Simulation summary

We ran r2SCAN+D3(BJ)-ATM on NbVRh₂Pt₂Zn₂ (#21) and found that its net magnetization is 0.12 μ_B/atom.

When HgRhF₆ (#148) is calculated with LDA, the net magnetization is 0.12 μ_B/atom.

We ran LDA (VWN) on ScCoPdIn (#216) and found that its net magnetization is 0.13 μ_B/atom.

When YFe₂Ge₂ (#139) is calculated with r2SCAN (remark: doubtful: it relaxed to a cell whose proportions differ from the given one's by over 8%), the net magnetization is 1.05 μ_B/atom.

We ran r2SCAN on CaMnSiCO₆ (#146) and found that its net magnetization is 0.50 μ_B/atom.

When LaEr2In (P4/mmm) is calculated with r2SCAN+SOC, the net magnetization is 1.48 μ_B/atom.

We ran vdW-DF2 on Ba₂SrRuO₆ (#87) (-1.5% biaxial strain in the (001) plane, other dimensions held) (remark: not the ground state) and found that its net magnetization is 0.20 μ_B/atom.

When La₆MnZnN₂ (#139) (+2.4% biaxial strain in the (110) plane) is calculated with HSE06, the net magnetization is 0.20 μ_B/atom.

When VGe₂I₆ (#12) is calculated with LDA, the net magnetization is 0.33 μ_B/atom.

We ran r2SCAN+rVV10 on Ba2MnZn2As2O2 (I4/mmm) and found that its net magnetization is 0.54 μ_B/atom.

We ran optB88-vdW on InCrO2 (R-3m) (+0.5% biaxial strain in the (11-20) plane) and found that its net magnetization is 0.74 μ_B/atom.

We ran r2SCAN on CrPt₄ (#87) (remark: not the ground state) and found that its net magnetization is 0.56 μ_B/atom.

We ran PBEsol+SOC on Lu₂CoNi₃ (#166) and found that its net magnetization is 0.12 μ_B/atom.

We ran PBEsol on Mn₄CN (#43) and found that its net magnetization is 1.12 μ_B/atom.

We ran r2SCAN on Fe2CrCSn (P4/mmm) (+3% uniaxial strain along [001], other dimensions held) and found that its net magnetization is 1.40 μ_B/atom.

We ran HSE06 on Fe₂CoZn (#99) and found that its net magnetization is 1.80 μ_B/atom.

We ran rev-vdW-DF2+U on CaNi₄O₈ (#166) (-1.5% uniaxial strain along [0001]) and found that its net magnetization is 0.15 μ_B/atom.

When Sr₂FeWO₆ (#225) is calculated with r2SCAN, the net magnetization is 0.40 μ_B/atom.

We ran r2SCAN on MgTi₂Au₃ (#123) and found that its net magnetization is 0.34 μ_B/atom.

When Mn₂AlB₂ MAB phase is calculated with LDA, the net magnetization is 0.00 μ_B/atom.

When NiCu (#166) is calculated with TM, the net magnetization is 0.22 μ_B/atom.

When NiY₂GeO₆ (#148) is calculated with r2SCAN+rVV10, the net magnetization is 0.20 μ_B/atom.

When TiCrNiAl (#216) (+2.4% uniaxial strain along [001], other dimensions held) is calculated with WC, the net magnetization is 0.51 μ_B/atom.

We ran PBEsol on VCo₂ (#71) and found that its net magnetization is 0.41 μ_B/atom.

We ran LDA on cubic Laves phase TaCo₂ and found that its net magnetization is 0.00 μ_B/atom.

When Ta2NbTiS8 (Pmm2) is calculated with r2SCAN+rVV10, the net magnetization is 0.22 μ_B/atom.

We ran M08-SO on LiRuCl₆ (#2) and found that its net magnetization is 0.00 μ_B/atom.

When NbCoNiAl (#216) is calculated with PBEsol, the net magnetization is 0.19 μ_B/atom.

When NiSnF6 (R-3) (at 2.5 GPa) is calculated with MS-PBEl, the net magnetization is 0.25 μ_B/atom.

When FeCo₄Mn (#191) is calculated with PBEsol+SOC (remark: doubtful), the net magnetization is 0.65 μ_B/atom.

When CsNdSe₂ (#166) is calculated with r2SCAN0, the net magnetization is 0.75 μ_B/atom.

We ran optB88-vdW on Ba₂CuNiO₄ (#12) (-3% biaxial strain in the (001) plane, other dimensions held) and found that its net magnetization is 0.12 μ_B/atom.